Simulation summary

| Compound | Space group | Theory | Optical birefringence | n |
|---|---|---|---|---|
| Ba3SeO6 | R-3 | r2SCANh, of the electrons alone, at long wavelengths | 0.011 | 1.945 |